Task: estimate the HSE06 on r²SCAN geometries result for an O atom (bonded to 1 Ga and 2 Zn; 2.94 Å from the defect) at an O vacancy holding two H (charge 0; as two H on metals; the missing O was bonded to 1 Ga and 3 Zn; nearest metals Ga at 1.6 Å, Zn at 2.1 Å, Zn at 2.2 Å, Zn at 3.0 Å and Zn at 3.5 Å) in a-GaZnO (Ga:Zn = 1:5) (remark: such values missed their lab check; a learned potential made the glass; includes a lasting rearrangement of the glass).
Answer: nuclear quadrupole coupling constant C_Q of ¹⁷O 4.13 MHz

Task: estimate the DFT (r2SCAN) result for an ordered alloy with Nb substituting for 1 of 8 Ti atoms in TiN (space group Fm-3m) (neutral Ti7NbN8 cell of symmetry Fm-3m, in tension along [100], other stresses relaxed).
Answer: volume strain εV in tension at ε = 1% 0.6 %, volume strain εV in tension at ε = 2.5% 1.6 %, volume strain εV in tension at ε = 5% 3.3 %, volume strain εV in tension at ε = 7.5% 5.0 %, volume strain εV in tension at ε = 10% 6.8 % and volume strain εV in tension at ε = 12.5% 8.5 %